Simulation summary

Within PW6B95-D3(BJ)//ωB97X-D3(BJ), an intermediate in the gas-phase ligand-exchange reaction BBr3 + BCl3 → BBr2Cl + BBrCl2 (total spin 0, having both the existing and the new bonds) (remark: not checked against measurements) is found to have a ΔH_298 with respect to the isolated reactants of 59.4 kJ mol⁻¹.
The band of the Si-H stretch of SiH bonded to Ge and two Si (one mode per cell) at the reacting site before the step H* + H* → H2(g) (at the two atoms of one dimer (Si-H and Si-H)) on otherwise clean Si0.75Ge0.25(001)-2×1 (computational cell 2.4 nm² in area) was studied in PBEsol (remark: not checked against measurements; rough, from few k-points), where its IR intensity per cell summed over both in-plane directions equals 16 km/mol.
the reaction of Ti(OH)2Br2 with H2O to form Ti(OH)3Br and HBr in the gas phase was studied in r²SCAN-D4//ωB97X-D3(BJ) (remark: the same calculation in ωB97M-V missed its lab check on transition metals' reaction enthalpies), where its enthalpy change from reactants to products at 298 K equals 21.7 kJ mol⁻¹.
Within ωB97X-D3(BJ), the reactant complex of the gas-phase ligand exchange MoO2I2 + Al(N(CH3)2)3 → MoO2(N(CH3)2)I + Al(N(CH3)2)2I (in the singlet electronic state) is found to have a molar entropy at 298 K and 1 bar referenced to the isolated reactants of -199.7 J/(mol K), an internuclear distance R(O–Al) of the additional bond between the two reactant fragments of 1.85 angstrom, an O-Al MBO (additional reactant–reactant bond) of 0.66 and an overall charge on the first reactant's atoms by Hirshfeld (stockholder) partitioning of -0.06 e.
Within rev-vdW-DF2, the loss of one H atom from adsorbed CH3CH2I to the Ru(0001) surface, leaving CH3CHI* and H*, at a CH3 precoverage of 5.9 per nm² (slab area 1.02 × 10⁻¹⁴ cm² per cell) (remark: not checked against measurements; an adsorbed state may be short-lived) is found to have a reaction energy for separately adsorbed reactants and products of 0.17 eV.
A surface Cu atom (bonded to 9 Cu, and to La of the adsorbate; level with the adsorbate-free surface's top heavy atom) beside intact adsorbed LaCp3 on clean Cu(111) surface (areal coverage of 1.14 per square nanometer) was studied in r²SCAN+rVV10 (remark: at best metastable, as a reacted form is lower), where its lower end of the Cu–Cu bond-length range equals 2.47 angstrom, its longest Cu–Cu bond length equals 2.52 angstrom and its substrate–adsorbate bond distance d(Cu–La) equals 3.24 angstrom.
the reaction Ti(N(CH3)2)2Cl2* → Ti(CH3NCH2)(N(CH3)2)Cl2* + H* on Si-terminated C49-TiSi2(021) (axes a < c < b) was studied in optB88-vdW//rev-vdW-DF2 (remark: the same calculation in rev-vdW-DF2 missed its lab check; the barrier may be too low, as DFT didn't follow the whole path), where its activation energy from the adsorbed reactant equals 0.82 eV and its transition-state energy referenced to the vapour-phase reactant equals -0.84 eV.
the second transition state for cleavage of the Si–Ge bond in the SiGe cluster model Si(OH)3-Ge(SiH3)3 by OH⁻ in water (3 further explicit waters, etchant at 1 mol/L, associative path; at this point: Si-Ge breaks) was studied in B3LYP-D4/C-PCM, where its Si(central)–Ge(leaving) bond length equals 2.800 angstrom and its absolute value of the imaginary frequency equals 91 1/cm.
Within RPBE, cadmium telluride (CdTe) (F-43m) (under uniaxial tension along [221], all other stress components relaxed) is found to have a Cauchy stress at 15% tensile strain of 4.09 GPa, a Cauchy stress at 16.2% tensile strain of 4.06 GPa and a Cauchy stress at 17.5% tensile strain of 3.77 GPa.
The nickel-indium pair (Ni_i–In_Si) in silicon (Si) (net magnetization 1 μB (q = 0), 0 μB (q = -1), metastable geometry for q = 0) was studied in HISS, where its configuration-coordinate difference ΔQ between the q = 0 and q = -1 equilibrium geometries equals 6.56 amu^½ Å and its maximum displacement of any atom between the q = 0 and q = -1 geometries equals 0.79 angstrom.
Mg on Ru's site in amorphous Ru70Ta30 (mean over sites) was studied in RPBE on r²SCAN geometries (remark: not checked against measurements; a learned potential made the glass; only 1 site gave a value; sites were chosen for an easy hop of the host's atom), where its binding energy to a neighboring Ru vacancy (positive = attractive) equals 0.29 eV and its Em into a neighbouring V_Ru equals 0.10 eV.
RuCp2 adsorbed on AlN(10-10), with one NH2 on each top Al and one H on each top N (molecularly adsorbed at 1.08 per nm²) was studied in RPBE-D3//r²SCAN+rVV10 (remark: not checked against measurements), where its Ead (negative values indicate attraction to the surface) equals -0.60 eV.
Within r2SCAN, an O atom (bonded to 1 In and 3 Zn; 3.90 Å from the defect) at an O vacancy (charge +2; the missing O was bonded to 2 In and 1 Zn; nearest metals In at 2.4 Å, Zn at 2.6 Å, In at 2.8 Å, In at 3.0 Å and In at 3.1 Å) in a-In-Zn-O (cation ratio In:Zn = 2:1) (remark: not checked against measurements; a learned potential made the glass; without the cell's charged background, about 0.2 eV higher per unit of positive charge; with the core hole its sign may differ) is found to have an O 1s binding energy shift without final-state effects, relative to the O average in the defect-free film of 0.11 eV and an initial-state contribution to the O 1s binding energy shift, referenced to the same atom with no defect present of -0.09 eV.
Within r2SCAN, a Zn atom (bonded to 3 O; to 4 O without the defect; 2.96 Å from the defect) at interstitial H (charge -1; as a hydroxyl; nearest metals Ga at 2.4 Å, Zn at 2.5 Å, Zn at 2.5 Å, Zn at 2.7 Å and Zn at 2.7 Å) in a-Ga-Zn-O (cation ratio Ga:Zn = 1:2) (remark: not checked against measurements; a learned potential made the glass; metals trap two of the electrons, and in HSE06 such forms are almost never as stable as charge +1; includes a lasting rearrangement of the glass; without the cell's charged background, about 0.2 eV higher per unit of positive charge; with the core hole its sign may differ) is found to have a Zn 1s binding energy shift without final-state effects, relative to the Zn average in the defect-free film of 0.94 eV and an initial-state contribution to the Zn 1s binding energy shift, referenced to the same atom with no defect present of 0.43 eV.
An In atom (neighbours O at 2.08, 2.09, 2.12, 2.20 and 2.33 Å; nearest metal Zn at 2.94 Å; 7.58 Å from the defect) at an O vacancy holding one H (charge 0; as H on metal; the missing O was bonded to 2 In and 2 Zn; nearest metals Zn at 1.7 Å, Zn at 1.8 Å, Ga at 2.7 Å, In at 2.7 Å and Ga at 3.3 Å) in melt-quenched amorphous InGaZnO4 (quench rate 270 K/ps) was studied in r2SCAN (remark: a learned potential made the glass; it may ionize in a larger cell; this form is never the stable one in HSE06), where its integrated s spin density within the atom's PAW sphere equals 0.003 electrons, its p-orbital spin population in the atom's PAW sphere equals 0.001 electrons and its d component of the site-projected spin magnetisation (PAW sphere) equals 0.000 electrons.
Within RPBE//rev-vdW-DF2, the reaction Rh(EtCp)(chd)* → Rh(EtCp)* + chd* on Rh(211) precovered with 7.9 NH per nm² (1.78 nm² cell, chd: 1,3-cyclohexadiene) (remark: it binds differently on the clean surface) is found to have a TS energy shift, covered minus clean surface, gas-referenced of 3.99 eV.
The removal of one surface atom as SiBr(g) on H-terminated 4H-SiC(0001) (one H per top Si) with 12.2 H per nm² replaced by Br (periodic surface cell, 0.98 nm² in area) was studied in HSE06//r²SCAN+rVV10 (remark: not checked against measurements; a rebuilt layer, which a real surface needn't reach; an upper bound; its electronic state is in doubt; on the hexagonally stacked one of this polytype's two terraces), where its lowest removal energy found among the sites, with any ligands supplied by the surface equals 6.15 eV.
An O atom (bonded to 4 In at 2.11 to 2.24 Å) in In2O3 (amorphous) (undefected host, quenched structure no. 7) was studied in r2SCAN (remark: such values missed their lab check; a learned potential made the glass), where its nuclear quadrupole coupling constant C_Q of ¹⁷O equals -1.37 MHz and its asymmetry parameter η of the electric field gradient tensor equals 0.81.
the reaction H2* + Cl* → HCl* + H* on Al/Cu-terminated θ-CuAl2(101) was studied in optB88-vdW//rev-vdW-DF2 (remark: not checked against measurements), where its reaction energy for separately adsorbed reactants and products equals 1.15 eV.
Within HSE06, monoclinic (P21/c) ZrO2 with Ho on 12.5% of the cation sites and compensating vacancies on 3.12% of the O sites (stress-free, one quasi-random Zr28Ho4O62 cell) (remark: not checked against measurements) is found to have an average ion-clamped dielectric constant ε∞ of 4.38.
F elimination from adsorbed SiClF to adsorbed SiCl on Si-terminated ZrSi2(021) (lattice axes c < a < b) was studied in r²SCAN+rVV10//rev-vdW-DF2 (remark: the same calculation in rev-vdW-DF2 missed its lab check), where its activation energy from the adsorbed reactant equals 0.77 eV.
Within rev-vdW-DF2, substitutional Ga at a top-layer Sc site of the Sc-terminated ScSi(010) surface (axis convention c < a < b) (remark: this method missed its lab check on pure metals; run without spin, though it may be magnetic) is found to have an energy change on replacing one scandium atom with gallium drawn from gaseous GaH3 less 3/2 H2, the removed atom going to solid scandium of 0.34 eV.
Cadmium-site erbium (Er_Cd) in wurtzite cadmium selenide was studied in HSE06, where its nearest-neighbour Er–Se distance, charge state +1 equals 2.71 angstrom and its magnitude of the Er displacement from its lattice site for defect charge +1 equals 0.05 angstrom.
Aluminum-site gadolinium (Gd_Al) in Al7GaN8 (Cm) (ordered alloy, Wyckoff position 2a, coordinated by 4 N at an average distance of 1.90 Å, chemical potentials referenced to the elemental phases) was studied in HSE06 (remark: the guest's 4f shell is frozen; not checked against measurements), where its energy of defect formation with the Fermi level at the gap centre equals 1.92 eV, its stable charge state q at midgap EF equals 0.00 e, its E_form at the VBM (q = +1) equals 1.70 eV and its E_form at the VBM (q = 0) equals 1.92 eV.
Within PBEsol, polar orthorhombic ZrO2 (space group 29) with cation-site Be at 3.12% and compensating O vacancies on 1.56% of the O sublattice (in-plane lattice fixed to the polar phase's (001) plane at 0% biaxial strain, most stable orientation of this phase, one Zr31BeO63 special quasirandom structure) (remark: not checked against measurements) is found to have a computed Eg (counting any defect levels) of 3.7 eV.
A Cl atom (bonded to W) of intact adsorbed WCl5 on clean Al(111) surface (areal coverage of 0.91 per square nanometer) was studied in PBEsol ΔSCF on r²SCAN+rVV10 geometries (remark: its lab check passed, but had no case like this; may be in another magnetic state; a charge-transfer final state, so the main line may lie higher), where its Cl 2p3/2 core-level binding energy relative to EF (calibrated against one experimental peak) equals 197.40 eV.
Within HSE06, the yttrium-chlorine pair (Y_Zr–Cl_O) in baddeleyite (zirconia) (charge -1, spin 1/2, on the O site with 3 Zr at a mean 2.09 Å, about C1 symmetry, nucleus: Zr with 7 O at 2.06 to 2.29 Å, 3.11 Å from the atom with the most spin) (remark: not checked against measurements; the sign means little, as η is near 1) is found to have a quadrupolar coupling constant of ⁹¹Zr of 8.90 MHz and a ηQ of 0.97.
The sodium-tin pair (Na_i–Sn_Si) in alpha-quartz silica (P3_221) (charge 0, spin 1/2, about C1 symmetry, nucleus: Si with 4 O at 1.60 to 1.63 Å, 3.11 Å from the atom with the most spin) was studied in DD-PBE0 on HSE06 geometries (remark: the isotropic part lacks core polarization), where its Fermi-contact hyperfine coupling a for silicon-29 equals 9.22 MHz and its ²⁹Si anisotropic hyperfine parameter b (with A∥ = a + 2b) equals -0.47 MHz.
Within harmonic transition-state theory on RPBE//rev-vdW-DF2, the reaction H2* → 2 H* on Al/Rh-terminated RhAl(110) precovered with 4.9 I per nm² (1.01 nm² cell) is found to have a log10 of the forward rate coefficient in s⁻¹ at 200 °C of 13.0, a log10 of the forward rate coefficient in s⁻¹ at 300 °C of 13.1, a log10 of the forward rate coefficient in s⁻¹ at 400 °C of 13.1, a log10 of the backward rate constant in site⁻¹ s⁻¹ at 300 °C and unit coverages of 8.9 and a log₁₀ of the reaction probability per gas-surface collision at 300 °C, without blocking by the layer of -2.8.
A top Mn atom (originally bonded to 5 Cl) carrying 1 CF3COO (the surface has 1 Cl fewer) on MnCl2(10-14) (1.58 nm² cell) was studied in r²SCAN+rVV10, where its Bader partial charge on the manganese atom equals 1.45 e, its net Bader charge of all ligands equals -0.84 e, its distance the Mn atom is displaced outwards equals 0.24 angstrom, its minimum Mn-surface bond length equals 2.37 angstrom and its remaining back-bond count of the Mn atom to the surface equals 4.
An In atom (bonded to 5 O; to 6 O without the defect; 2.81 Å from the defect) at interstitial H (charge +1; as a hydroxyl; nearest metals Zn at 2.5 Å, Zn at 2.5 Å, Zn at 2.7 Å, Zn at 2.7 Å and In at 2.8 Å) in a-In-Zn-O (cation ratio In:Zn = 1:2) was studied in HSE06 on r²SCAN geometries (remark: such values missed their lab check, which had only other elements; a learned potential made the glass; the sign means little, as η is near 1), where its ¹¹⁵In C_Q equals 317 MHz.
F on O's site next to a vacancy of Ga in beta-Ga2O3 (C2/m) (on the Ga site with 4 O neighbours at a mean 1.84 Å and the O site with 3 Ga neighbours at a mean 1.91 Å, net spin 2 μB at charge 0 and 1 μB at charge -1) was studied in HSE06 (remark: the carrier changes its orbital on the way; from an extrapolated curve; such barriers missed their lab check, and real ones can be far lower), where its electron capture barrier Eb (classical, CCD, initial charge state q = 0) equals 0.36 eV.